Simulation summary

With PBEsol, we obtain for Al3AsInP3 in No. 38 a softest optical mode frequency at q = 0 (negative if unstable) of 53.01 cm^-1, a Tr(κL)/3 at 300 K of 24.39 W/m-K and a Tr(κL)/3 at 300 K with zero isotopic mass variance of 24.43 W/m-K.
Calculations on L12 CoNi3 in No. 221 (ε_biax = +1.6% in the (001) plane) with r2SCAN (remark: doubtful: the cells may be in different spin or electronic states, so their differences needn't come from the stated change) yield a softest optical mode frequency at q = 0 (negative if unstable) of 189.1 cm^-1.
With PBEsol, we obtain for dimanganese arsenide (Mn2As) in No. 129 a softest optical mode frequency at q = 0 (negative if unstable) of 68.36 cm^-1.
Calculations on LaTiRh2Zn in I-4m2 with PBEsol yield a softest optical mode frequency at q = 0 (negative if unstable) of 90.90 cm^-1.
Calculations on wurtzite cadmium(II) sulfide in No. 186 (-0.75% axial strain in the [1-100] direction) with Stillinger-Weber (force field) yield a softest optical mode frequency at q = 0 (negative if unstable) of 96.44 cm^-1.
With PET-OMAD-S+D3(BJ) (machine-learned potential), we obtain for AlCu2GaTe4 in No. 121 a softest optical mode frequency at q = 0 (negative if unstable) of 48.13 cm^-1, a Tr(κL)/3 at 300 K of 10.08 W/m-K, a lattice contribution to the thermal conductivity normal to the c axis at 300 K of 10.64 W/m-K, a κL along the c axis at 300 K of 8.951 W/m-K and a Tr(κL)/3 at 300 K with zero isotopic mass variance of 10.34 W/m-K.
With rVV10, we obtain for MoS2Te2Ti in No. 156 ([11-20], [0001] shear strain component = +1.5%) a softest optical mode frequency at q = 0 (negative if unstable) of 21.40 cm^-1.
With PBEsol, we obtain for CdPb2Se6Sn3 in No. 12 a softest optical mode frequency at q = 0 (negative if unstable) of 24.09 cm^-1.
Calculations on BiBrO2Sn in No. 107 with r2SCAN+rVV10 yield a softest optical mode frequency at q = 0 (negative if unstable) of 81.13 cm^-1, a Tr(κL)/3 at 300 K of 5.077 W/m-K, a lattice contribution to the thermal conductivity normal to the c axis at 300 K of 7.021 W/m-K, a κL along the c axis at 300 K of 1.189 W/m-K and a Tr(κL)/3 at 300 K with zero isotopic mass variance of 5.101 W/m-K.
Calculations on scandium oxychloride (ScOCl) in No. 59 with rev-vdW-DF2 yield a softest optical mode frequency at q = 0 (negative if unstable) of 77.72 cm^-1, a Tr(κL)/3 at 300 K of 9.275 W/m-K and a Tr(κL)/3 at 300 K with zero isotopic mass variance of 9.388 W/m-K.
With PET-OMat-S+D3(BJ) (machine-learned potential), we obtain for CsGaGeSeS3 in P1 a softest optical mode frequency at q = 0 (negative if unstable) of 39.21 cm^-1.
Calculations on lithium peroxide (LiO) in No. 136 (under 6 GPa) with PBEsol (remark: doubtful: two programs disagree under PBEsol) yield a softest optical mode frequency at q = 0 (negative if unstable) of 24.35 cm^-1.
Calculations on ordered GaAs0.5Sb0.5 in No. 8 (+1.5% axial strain in the [100] direction) with PET-OMat-S (machine-learned potential) yield a softest optical mode frequency at q = 0 (negative if unstable) of 46.21 cm^-1.
Calculations on PdTi4 in No. 139 with EAM (force field) (remark: doubtful: it relaxed to a cell whose proportions differ from the given one's by over 8%) yield a softest optical mode frequency at q = 0 (negative if unstable) of 131.1 cm^-1.
Calculations on lanthanum copper oxyselenide (LaCuOSe) in No. 129 with PBEsol yield a softest optical mode frequency at q = 0 (negative if unstable) of 57.39 cm^-1.
Calculations on AgNi3Ru2 in No. 123 with PET-OMat-S (machine-learned potential) yield a softest optical mode frequency at q = 0 (negative if unstable) of 82.19 cm^-1.
With PBEsol, we obtain for GaNaS2 in No. 122 a softest optical mode frequency at q = 0 (negative if unstable) of 87.95 cm^-1, a mean electronic dielectric constant ε∞ of 4.729, a directionally averaged long-wavelength refractive index of 2.175 and a birefringence (ne − no) of -0.001.
With PBEsol, we obtain for AlGa4P4Sb in No. 44 (-3% (001) biaxial strain, out-of-plane dimension fixed) a softest optical mode frequency at q = 0 (negative if unstable) of 46.79 cm^-1.
With HSE06, we obtain for Ag3KSe4Zr in No. 215 (-0.8% axial strain in the [110] direction) a softest optical mode frequency at q = 0 (negative if unstable) of 39.09 cm^-1.
With SevenNet-l3i5+D3(BJ) (machine-learned potential), we obtain for neon (Ne) in No. 223 a softest optical mode frequency at q = 0 (negative if unstable) of -84.03 cm^-1.
With r2SCAN, we obtain for Li2SiSSe2 in Cmc21 (on the lattice of Li2GeSSe2) a softest optical mode frequency at q = 0 (negative if unstable) of 59.99 cm^-1.
Calculations on CsNaS in No. 187 with PET-OMAD-S (machine-learned potential) yield a softest optical mode frequency at q = 0 (negative if unstable) of 71.55 cm^-1.
Calculations on Co2SbAsSe2 in P21 (on the lattice of Co2SbAsS2) with r2SCAN yield a softest optical mode frequency at q = 0 (negative if unstable) of 122.0 cm^-1.
Calculations on Cu2S4SiSn in No. 121 with r2SCAN yield a softest optical mode frequency at q = 0 (negative if unstable) of 33.91 cm^-1.